{"compound": "Y₈PtSe₄S₃", "space_group": "No. 166", "method": "DFT-r2SCAN", "volume [Å³ per atom]": 23.2}
{"compound": "C₁₀H₈CoN₂S₂", "space_group": "No. 15", "method": "r²SCAN+rVV10", "mean Bader charge (N) [e]": -1.36, "mean Bader charge (H) [e]": 0.08, "mean Bader charge (Co) [e]": 1.06, "mean Bader charge (C) [e]": 0.17, "mean Bader charge (S) [e]": -0.31}
{"compound": "MoCrGa", "space_group": "No. 107", "method": "DFT-r2SCAN", "states at the Fermi level [per eV per atom]": 0.30}
{"compound": "PbZrS₃", "space_group": "No. 62", "method": "DFT-r2SCAN", "calculated least direct gap [eV]": 1.59, "calculated band gap with spin-orbit coupling [eV]": 1.58}
{"compound": "Cs₂InAlCl₆", "space_group": "No. 225", "method": "r²SCAN + spin-orbit coupling", "valence spin splitting [meV]": 0.00, "valence spin splitting coefficient α [eV Å]": 0.00, "conduction spin splitting [meV]": 0.00, "conduction spin splitting coefficient α [eV Å]": 0.00}
{"compound": "SrFe₂AsN", "space_group": "No. 63", "method": "DFT-r2SCAN", "bulk modulus [GPa]": 97}
{"compound": "La2MgSnN", "space_group": "P4/mmm", "system": "119Sn Mössbauer spectrum", "method": "DFT-r2SCAN", "isomer shift against CaSnO3 or SnO2 (Sn) [mm/s]": 1.86, "quadrupole splitting (Sn) [mm/s]": 0.96, "field gradient Vzz (Sn) [×10²¹ V/m²]": -11.6, "field gradient's asymmetry (Sn)": 0.00}
{"compound": "C24H16CuF6O4", "space_group": "P-1", "method": "r²SCAN+rVV10", "other spins edge below the valence band top [eV]": 0.11, "other spins edge above the conduction band bottom [eV]": 0.34}
{"compound": "Fr₃YS₃", "space_group": "No. 12", "method": "r²SCAN+rVV10", "calculated band gap [eV]": 2.52}
{"compound": "La₈PdZn₂", "space_group": "No. 12", "method": "DFT-r2SCAN", "shear modulus [GPa]": 12.5, "Young's modulus [GPa]": 33.6, "Poisson ratio": 0.35, "density [g/cm³]": 6.62, "hydrostatic bulk modulus [GPa]": 36.7, "universal anisotropy index": 1.0}
{"compound": "NaI₂", "space_group": "No. 15", "method": "r²SCAN+rVV10", "volume [Å³ per atom]": 36.7}
{"compound": "Li₂BaIn₂Sn₂", "space_group": "No. 166", "method": "DFT-r2SCAN", "absorption of a small sphere in water (400 to 700 nm) [μm²/μm³]": 10, "absorption of a small sphere in water (700 to 1350 nm) [μm²/μm³]": 2.9}
{"compound": "MgRh₆Sb₄", "space_group": "No. 187", "method": "DFT-r2SCAN", "formation energy [eV per atom]": -0.45}
{"compound": "Sr₂NiRh₃", "space_group": "No. 166", "method": "DFT-r2SCAN", "mean Bader charge (Sr) [e]": 1.26, "mean Bader charge (Ni) [e]": -0.26, "mean Bader charge (Rh) [e]": -0.76}
{"compound": "TiRuAs", "space_group": "No. 46", "method": "DFT-r2SCAN", "resistivity times mean free path along worst axis [×10⁻¹⁶ Ω m²]": 66.3, "spin polarisation of current [%]": -12}
{"compound": "PtCu3Au2", "space_group": "Cmmm", "method": "DFT-r2SCAN", "resistivity times mean free path along worst axis [×10⁻¹⁶ Ω m²]": 11.5}
{"compound": "MgHfZn₂", "space_group": "No. 123", "method": "DFT-r2SCAN", "volume [Å³ per atom]": 17.4}
{"compound": "CrTcF₆", "space_group": "No. 12", "method": "r²SCAN+U", "site moments (Cr) [μB]": 2.51, "site moments (Tc) [μB]": -1.26}
{"compound": "ZrAs2Se", "space_group": "P4mm", "method": "r²SCAN+rVV10", "nearest neighbours (As–As) [Å]": 2.57, "nearest neighbours (Zr–Se) [Å]": 2.80}
{"compound": "KAcSn₂Cl₈", "space_group": "No. 2", "method": "r²SCAN+rVV10", "volume [Å³ per atom]": 31.7}
{"compound": "TiMn₂B₄", "space_group": "No. 71", "method": "DFT-r2SCAN", "elastic constant (C44) [GPa]": 224, "elastic constant (C55) [GPa]": 226, "elastic constant (C66) [GPa]": 242}
{"compound": "NaLi₄AuO₄", "space_group": "No. 12", "method": "DFT-HSE06", "calculated least direct gap [eV]": 3.42, "calculated band gap with spin-orbit coupling [eV]": 3.49, "calculated least direct gap with spin-orbit coupling [eV]": 3.49}
{"compound": "Y5Ru", "space_group": "P4/mmm", "method": "DFT-r2SCAN", "interband ε2 (3 eV)": 11, "interband ε2 (5 eV)": 4.5}
{"compound": "CaMg₈Al₄", "space_group": "No. 139", "method": "DFT-r2SCAN", "bulk modulus [GPa]": 48}
{"compound": "Li₁₃Sn₅", "space_group": "No. 164", "method": "DFT-r2SCAN", "interband ε2 (0.5 eV)": 19, "interband ε2 (0.75 eV)": 12, "interband ε2 (1 eV)": 13, "interband ε2 (1.25 eV)": 14, "interband ε2 (1.5 eV)": 12, "interband ε2 (2 eV)": 10}
{"compound": "Cr2ZrS4", "space_group": "C2/m", "method": "DFT-r2SCAN", "site moments (Cr) [μB]": 3.05, "site moments (Zr) [μB]": 0.27}
{"compound": "Rb₂ReI₂Br₄", "space_group": "No. 87", "method": "DFT-HSE06", "calculated least direct gap [eV]": 2.72}
{"compound": "AlCrTaO₆", "space_group": "No. 102", "method": "r²SCAN+U shifted to the HSE06 gap", "refractive index at long wavelengths": 2.42, "electronic permittivity": 5.86, "refractive index at 589 nm": 2.81, "birefringence at long wavelengths": 0.003, "birefringence at 589 nm": 0.249, "onset of direct absorption at 1 per μm [eV]": 1.72}
{"compound": "PaFeAsN", "space_group": "No. 129", "method": "DFT-r2SCAN", "resistivity times mean free path along worst axis [×10⁻¹⁶ Ω m²]": 120, "spin polarisation of current [%]": -29}
{"compound": "MoFe2 Laves phase", "space_group": "P63/mmc", "method": "r²SCAN + spin-orbit coupling", "orbital moments (spins along c, Mo) [μB]": -0.010, "orbital moments (spins along a, Mo) [μB]": -0.015}
{"compound": "CuCl", "space_group": "Pa-3", "method": "DFT-r2SCAN", "r2SCAN gap without the coupling [eV]": 0.85, "observed": "CuCl (phase not stated): band gap = 3.43 eV (4.2 K)"}
{"compound": "AgSb₂As", "space_group": "No. 99", "method": "DFT-r2SCAN", "mean Bader charge (Ag) [e]": -0.10, "mean Bader charge (Sb) [e]": 0.30, "mean Bader charge (As) [e]": -0.49}